Calculated properties

| compound | case | functional | remark | result |
|---|---|---|---|---|
| 180° (11-20) domain wall in the R3c phase of LiNbO3 | the Y wall | r²SCAN+rVV10 | not checked against measurements | DW energy 173.5 mJ/m²; energy barrier for domain-wall motion by one step, per unit area 41.7 mJ/m²; depinning field for rigid motion of the whole domain wall at 0 K 4.3 MV/cm; polarization jump across the domain wall 165.4 μC/cm²; expansion perpendicular to the domain wall -2 pm; largest Bloch-like polar displacement in the wall 0.03 Å |
| 180° domain wall on the (10-10) plane in wurtzite AgI | IDB* zigzag inversion domain boundary, +3% biaxial strain perpendicular to the c axis | LDA on r²SCAN+rVV10 geometries | not checked against measurements; the functionals may have ended in unlike forms of the wall | DW energy 20.2 mJ/m² |
| (011)-oriented head-to-tail 90° domain wall in the Pca21 phase of Hf0.5Zr0.5O2 | a twin that exchanges b and c, by the operation (a,c,b), cations ordered in planes that alternate along a | r²SCAN+rVV10 | not checked against measurements | DW energy 291 mJ/m²; DW motion barrier for a uniform one-step displacement of the whole wall, O confined to its cation tetrahedron 14.4 mJ/m²; critical electric field for barrier-free sideways motion of the whole domain boundary at 0 K, with no O leaving its cation tetrahedron 1.2 MV/cm; difference in polarization between the two sides of the wall, O staying in its cation tetrahedron 76.5 μC/cm²; expansion perpendicular to the domain wall 10 pm |